Simulation summary

Compound & Case & Functional & Remark & log10 of the rate constant from the adsorbed state in s⁻¹ at 250 °C \\
\hline
OH-terminated amorphous HfO$_2$ (6.7 OH nm⁻²) & reaction O-H* + HfCp2Cl2 → O-Hf(C5H5)Cl2* + CpH (HfCp2Cl2 = dichlorobis(cyclopentadienyl)hafnium) at a full inhibitor layer of bis(dimethylamino)dimethylsilane (bound by SiMe2(NMe2)2 + H* → SiC4H12N* + C2H7N; 1.7 per nm²), less one molecule per cell,, at a gas pressure of 10 Pa, in a 1.19 nm² simulation cell & transition-state theory on HSE06-D3(BJ)//r²SCAN+rVV10 & not checked against measurements; from a constrained structure, not a true saddle; one patch of a glass that a learned potential made; with estimated vibrations & -11.3 \\
OH-terminated amorphous Ta$_2$O$_5$ (4.7 OH nm⁻²) & reaction O-[C5H13O2Si]* + Ru(EtCp)2 → O-Ru(EtCp)* + [C5H13O2Si]EtCp (Ru(EtCp)2 = bis(ethylcyclopentadienyl)ruthenium) at a full inhibitor layer of trimethoxy(propyl)silane (bound by Si(nPr)(OMe)3 + H* → SiC5H13O2* + CH4O; 1.6 per nm²), at a gas pressure of 10 Pa, in a 1.27 nm² simulation cell & transition-state theory on optB88-vdW//r²SCAN+rVV10 & not checked against measurements; a higher saddle may lie on the way; from a constrained structure, not a true saddle; one patch of a glass that a learned potential made; the products lie above the transition state; the slab has a lower form; with estimated vibrations & -28.3 \\
W (110), bare & reaction Mo(cht)(CO)3 → C10H7MoO3* + H* (by C-H scission; Mo(cht)(CO)3 = tricarbonyl(cycloheptatriene)molybdenum) at a full inhibitor layer of acetic acid (bound by AcOH → C2H3O2* + ½ H2; 7.4 per nm²), at a gas pressure of 10 Pa, in a 1.48 nm² simulation cell & transition-state theory on optB88-vdW//r²SCAN+rVV10 & not checked against measurements; from a constrained structure, not a true saddle; the inhibitors move aside, over an unknown barrier; with estimated vibrations & -60.6 \\
methylated amorphous SiO2 (a model of SiOCH), with 2.8 Si-CH3 and 1.4 OH per nm² & reaction Ru(tmm)(CO)3 → Ru(tmm)(CO)2* + CO (Ru(tmm)(CO)3 = tricarbonyl(trimethylenemethane)ruthenium), 1.45 nm² cell, gas at 10 Pa & transition-state theory on ωB97M-V//r²SCAN+rVV10 & r2SCAN+rVV10 missed its lab check on sticking probabilities; one patch of a glass that a learned potential made; the slab may have a lower form; with estimated vibrations & -3.7 \\
OH-terminated amorphous Al$_2$O$_3$ (7.2 OH nm⁻²) & reaction PH2(tBu) → PH(tBu)* + H* (PH2(tBu) = (tert-butyl)phosphine), at a gas pressure of 10 Pa, in a 1.11 nm² simulation cell & transition-state theory on HSE06-D3(BJ)//r²SCAN+rVV10 & r2SCAN+rVV10 missed its lab check on sticking probabilities; one patch of a glass that a learned potential made; the slab has a lower form; with estimated vibrations & -11.0 \\
Ru (0001), bare & reaction Hf(MeCp)2Me(OMe) → Hf(MeCp)2(OMe)* + Me* (Hf(MeCp)2Me(OMe) = methoxo(methyl)bis(methylcyclopentadienyl)hafnium) at a full inhibitor layer of 3-hexyne (bound by hexyne → C6H9* + ½ H2; 3.2 per nm²), less one molecule per cell,, at a gas pressure of 10 Pa, in a 1.57 nm² simulation cell & transition-state theory on optB88-vdW//r²SCAN+rVV10 & not checked against measurements; an unconfirmed saddle; with estimated vibrations & -5.6 \\
β-Si$_3$N$_4$(0001) surface with OH and NH densities of 6.0 and 6.0 nm⁻², respectively & reaction O-[C3H9Si]* + Hf(NMe2)4 → O-Hf(NMe2)3* + [C3H9Si]NMe2 (Hf(NMe2)4 = tetrakis(dimethylamido)hafnium) at a full inhibitor layer of (dimethylamino)trimethylsilane (bound by SiMe3(NMe2) + H* → SiC3H9* + C2H7N; 2.0 per nm²), less one molecule per cell,, at a gas pressure of 10 Pa, in a 1.50 nm² simulation cell & transition-state theory on rev-vdW-DF2//r²SCAN+rVV10 & not checked against measurements; an unconfirmed saddle; the slab has a lower form; with estimated vibrations & -10.9 \\
clean (100)-oriented TiN surface & reaction [C5H7O2]* + Ru(chd)(CO)3 → [C5H7O2]Ru(chd)(CO)2* + CO (Ru(chd)(CO)3 = tricarbonyl(1,3-cyclohexadiene)ruthenium) at a full inhibitor layer of acetylacetone (enol) (bound by Hacac → C5H7O2* + ½ H2; 3.4 per nm²), less one molecule per cell,, at a gas pressure of 10 Pa, in a 1.78 nm² simulation cell & transition-state theory on optB88-vdW//r²SCAN+rVV10 & not checked against measurements; from a constrained structure, not a true saddle; its electronic state is in doubt; with estimated vibrations & -9.7 \\
Cu (111), bare & reaction Ru(EtCp)2 → Ru(EtCp)* + EtCp* (Ru(EtCp)2 = bis(ethylcyclopentadienyl)ruthenium) at a full inhibitor layer of benzenethiol (bound by PhSH → C6H5S* + ½ H2; 5.4 per nm²), less one molecule per cell,, at a gas pressure of 10 Pa, in a 1.48 nm² simulation cell & transition-state theory on optB88-vdW//r²SCAN+rVV10 & not checked against measurements; a surface atom is drawn up, over an unknown barrier; from a constrained structure, not a true saddle; with estimated vibrations & -18.8 \\
OH-terminated amorphous TiO$_2$ (4.1 OH nm⁻²) & reaction SiMe3(NMe2) → SiMe3* + NMe2* (SiMe3(NMe2) = (dimethylamino)trimethylsilane), at a gas pressure of 10 Pa, in a 1.46 nm² simulation cell & transition-state theory on optB88-vdW//r²SCAN+rVV10 & r2SCAN+rVV10 missed its lab check on sticking probabilities; one patch of a glass that a learned potential made; with estimated vibrations & 3.2 \\
hydroxylated m-ZrO$_2$($\bar{1}$11) with 4.5 × 10¹⁴ bridging OH/cm² & reaction [C5H7O2]* + Hf(NMe2)4 → NMe2* + [C5H7O2]Hf(NMe2)3* (Hf(NMe2)4 = tetrakis(dimethylamido)hafnium) at a full inhibitor layer of acetylacetone (enol) (bound by Hacac + OH* → C5H7O2* + H2O; 3.0 per nm²), at a gas pressure of 10 Pa, in a 1.33 nm² simulation cell & transition-state theory on HSE06-D3(BJ)//r²SCAN+rVV10 & not checked against measurements; from a constrained structure, not a true saddle; with estimated vibrations & -33.1 \\
H-terminated Si(110) (one H per top-layer Si atom) & reaction Si-H* + SiHCl3 → Si-SiCl3* + H2, at a gas pressure of 10 Pa, in a 1.25 nm² simulation cell & transition-state theory on optB88-vdW//r²SCAN+rVV10 & r2SCAN+rVV10 missed its lab check on sticking probabilities; with estimated vibrations & -12.8 \\